crystal & space group & functional & volumetric mass density [g/cm3] & average nearest-neighbor distance [Å] & lattice constant a [Å] & lattice parameter c [Å] & minimum pair distance r$_{min}$ around Ni sites [Å] & measured \\
\hline
hcp Ni & P6$_{3}$/mmc & PBEsol & 9.370 & 2.446 & 2.446 & 4.014 & 2.446 & a = 2.5, c = 4.09 Å (α, hcp); Ni (Fm-3m): density = 8.85 g/cm³ (99.0% Ni, annealed) \\